[hybrid DFT (HSE06)] AlN (aluminum nitride), complex of Mg replacing Al and B replacing Al, charge +1, spin 1, about Cs symmetry, nucleus: Al with 4 N at 1.86 to 1.90 Å, 1.9 Å from the atom with the most spin, mean of 2 alike: quadrupole coupling eQVzz/h of ²⁷Al = 4.09 MHz, field-gradient asymmetry η = 0.58, net spin on the atom (in its Voronoi cell) = 0.003 electrons, net s spin on the atom (in its PAW sphere) = -0.003 electrons, net p spin on the atom (in its PAW sphere) = -0.003 electrons, net d spin on the atom (in its PAW sphere) = 0.005 electrons
[hybrid DFT (HSE06)] alpha-alumina in R-3c, #167, Ir interstitial, charge 0, spin 1/2, about C1 symmetry, nucleus: Al with 4 O at 1.76 to 2.01 Å and 1 Ir at 2.18 Å, 2.18 Å from the atom with the most spin (remark: this charge is never the stable one): quadrupole coupling eQVzz/h of ²⁷Al = -22.2 MHz, field-gradient asymmetry η = 0.29, net spin on the atom (in its Voronoi cell) = -0.018 electrons, net s spin on the atom (in its PAW sphere) = -0.006 electrons, net p spin on the atom (in its PAW sphere) = -0.006 electrons, net d spin on the atom (in its PAW sphere) = -0.001 electrons